Cd3HgSb4AsP3 in Cm; r²SCAN; mean As–neighbor distance (6 nearest neighbors) 2.824 Å; mean P–neighbor distance (6 nearest neighbors) 2.768 Å
monoclinic Bi₃Zr₄AsSe₄ in Cm, no. 8; r²SCAN; mean As–neighbor distance (6 nearest neighbors) 2.883 Å; mean Bi–neighbor distance (6 nearest neighbors) 3.010 Å